Simulation summary

PBEsol on r²SCAN+rVV10 geometries gives perovskite (SrTiO3)_4 containing 1 Sr-site Na and 1 O-site F (lowest-energy configuration found, zero stress, space group Cm, pseudocubic axes with a ≤ b ≤ c) (remark: this method missed its lab check) an ε∞ along a of 5.79, a b-axis optical permittivity of 5.40 and an ε∞ (E ∥ c) of 5.76. CCSD(T)//PBE0-D3(BJ) predicts that the gas-phase reaction Ni(CH2CHCH2)Cp → Ni(CH2CHCH2) + Cp (remark: not checked against measurements; a large T1 diagnostic) has a reaction enthalpy at 298 K of 445.3 kJ/mol. HSE06-D3(BJ)//r²SCAN+rVV10 predicts that the reaction O-[C2H5]* + MoCl5 → O-MoCl4* + [C2H5]Cl at a full inhibitor layer of iodoethane (bound by EtI + H* → C2H5* + HI; 4.5 per nm²) on a-Al2O3 slab with 7.2 surface OH per nm² (cell footprint 1.11 nm²) (remark: not checked against measurements; one patch of a glass that a learned potential made; the slab has a lower form) has a reaction energy to the adsorbed products, relative to the separated reactants of -0.89 eV and a reaction energy from the separated reactants to the separated products of -2.04 eV. r²SCAN+rVV10 gives the reaction [C6H6N]* + HfCp2Cl2 → Cl* + [C6H6N]Hf(C5H5)2Cl (HfCp2Cl2 = dichlorobis(cyclopentadienyl)hafnium) at a full inhibitor layer of aniline (bound by aniline + OH* → C6H6N* + H2O; 4.2 per nm²) on a-HfO2 slab with 6.7 surface OH per nm² (cell footprint 1.19 nm²) (remark: one patch of a glass that a learned potential made) a shorter reacting Hf-N distance at the transition state of 2.56 Å, a longer of the two Hf-N distances involved in the reaction at the transition state of 2.75 Å, a shorter reacting Cl-Hf distance at the transition state of 2.58 Å and a longer of the two Cl-Hf distances involved in the reaction at the transition state of 2.59 Å.